First-principles data

compound, case, functional, remark, result
ionization equilibrium [Sn(C2HO4)(H2O)3]⁺ ⇌ H⁺ + [Sn(C2O4)(H2O)2] + H2O in aqueous media, "ligand, in any protonation state: oxalate", DLPNO-CCSD(T)/CBS//B3LYP-D4 plus ωB97M-V/SMD solvation with no outer waters and a literature proton hydration energy, the same calculation in ωB97M-V/SMD missed its lab check; the method's mean absolute error on like measurements is 4.4 log units, −log₁₀ K_a (T = 25 °C) -6.9
reaction Pt(CH3)3(Cp)* → Pt(CH2)(CH3)2(Cp)* + H* on Si-terminated PtSi(011) (axes b < a < c) precovered with 5.7 Cl per nm², 1.58 nm² of surface per periodic cell, harmonic transition-state theory on r2SCAN+rVV10//rev-vdW-DF2, "the same calculation in rev-vdW-DF2 missed its lab check on clean surfaces' barriers; the surface itself rearranges; the layer rearranges into a higher form than its reference, and a lower one may exist; may be too fast, as any rise to the separated fragments isn't counted", "log10 of the forward rate coefficient in s⁻¹ at 200 °C -18.2; log10 of the forward rate coefficient in s⁻¹ at 300 °C -13.1; log10 of the forward rate coefficient in s⁻¹ at 400 °C -9.5; log₁₀ of the reaction probability per gas-surface collision at 300 °C, without blocking by the layer -27.0"
amorphous SiO2 with 4.1 F atoms/nm², "C atom (bonded to 2 H, N and C; C-N 1.46 Å, C-C 1.52 Å; one of 7 alike) of intact adsorbed Hf(NEt2)4, adsorption density 0.69 nm⁻²", PBEsol ΔSCF on r2SCAN+rVV10 geometries, "its lab check passed, but had no case like this; one small patch, and a learned potential made the glass; the surface is metastable, as it has a lower form", binding energy E_b of the carbon 1s level with respect to the vacuum level of the surface without adsorbates (calibrated to one measured line) 291.13 eV
"diamond(111), with one H on each top C atom", "ordered monolayer of the alkene C14H28 (C-H* + R-CH=CH2 → C-CH2CH2R*, R = dodecyl), 3.65 molecules per nm², 1 per cell", rev-vdW-DF2, not checked against measurements, energy of reaction per attached molecule starting from the unfunctionalised substrate and the gas (negative if downhill) -1.21 eV; reaction energy per unit area relative to the uncoated surface and gas-phase molecules (negative = favorable) -4.4 eV/nm²
interstitial C at the coincidence interface of B20 CoSi(001) with TiN(001), "one solute per 0.77 nm² of interface, lattice-matched at 4:9 surface cells with a 0° twist, mismatch strain of -2.4% and -2.4% taken up by TiN", RPBE, "the same calculation in r2SCAN missed its lab check; an idealized interface, with no sites tried inside the TiN; the interface was relaxed in a higher electronic state; the host has moments that may be an artifact", "Rice-Wang ΔW_sep per solute, solute retained on the cleaved TiN surface (< 0 embrittling) 1.06 eV"
Bi_5/TaC(100) (clean surface), "most stable structure located, not reacted with the substrate", RPBE, the same calculation in r2SCAN+rVV10 missed its lab check, island binding energy per atom with respect to well-separated adatoms (> 0 if bound) -0.07 eV; energy required to detach a single atom from the cluster onto the bare surface as an isolated adatom 0.07 eV; cluster binding energy per atom with respect to atoms in vacuum (> 0 if bound) 2.20 eV; binding energy relative to separate adsorbed clusters of 3 and 2 atoms (positive if bound) 0.20 eV
"•N≡Si2Ga dangling bond with an added F, near the interface of Si3N4 on polar-face Al0.25Ga0.75N", "a-Si3N4, 1.3 Å from interface 1 on metal-polar Al0.25Ga0.75N(0001)", r2SCAN, "one site in one model; the carrier is trapped on other atoms nearby; the site was built around H, so may be tight; a lower structure may be missing; the passivant also bonds to other atoms; not checked against measurements", "F binding energy at fixed charge state q = 0 (free-atom reference, positive = bound) 1.69 eV"
H3O⁺-mediated Ge–O bond hydrolysis in Ge(OGeH3)(OH)2–OGeH3 (GeO2 cluster model) in aqueous solution, "3 added explicit waters, c(etchant) = 1 mol/L, along the associative path", ωB97M-V/SMD//B3LYP-D4, "this method missed its lab check; probably too high, as the hydronium must stay beside the bond", gas-phase electronic component of the free-energy barrier at 25 °C -87.6 kJ mol⁻¹; implicit solvation term in ΔG‡ (25 °C) 55.4 kJ mol⁻¹; ΔZPVE term in ΔG‡ (25 °C) 15.3 kJ mol⁻¹; thermal enthalpy contribution to ΔG‡ at 25 °C -7.8 kJ mol⁻¹; activation entropy term −TΔS‡ at 25 °C 72.1 kJ mol⁻¹